{"formula": "TaCu3", "sg": "Pm-3m", "xc": "HSE06", "DOS near EF (about ±0.2 eV) [states/eV per atom]": 0.916, "Fermi velocity averaged over the Fermi surface [10⁵ m/s]": 2.971, "elastic tensor component C11 [GPa]": 121.1, "elastic tensor component C12 [GPa]": 172.3, "elastic tensor component C44 [GPa]": 58.70}
{"formula": "Sn5C3", "sg": "#160", "xc": "r²SCAN", "DOS near EF (about ±0.2 eV) [states/eV per atom]": 0.194}
{"formula": "NaLi3Br4", "sg": "Pm-3m", "xc": "PBEsol", "ρ [g/cm3]": 3.493, "average nearest-neighbor distance [Å]": 2.785, "lattice parameter a [Å]": 5.570, "average nearest-neighbor distance around Na (CN = 6) [Å]": 2.785, "average nearest-neighbor distance around Li (CN = 6) [Å]": 2.785}
{"formula": "HfZr2AlC4", "sg": "#47", "xc": "r²SCAN", "λ": 0.560, "electronic mean free path ℓ at 300 K [nm]": 5.678}